Simulation summary

1. delafossite CuPrO2: TPSS net spin moment 0.50 Bohr magnetons per atom
2. ordered ZrSe1.5S0.5, 2D sheet: DFT (LDA) directionally averaged hole effective mass (harmonic mean) 0.164 m_e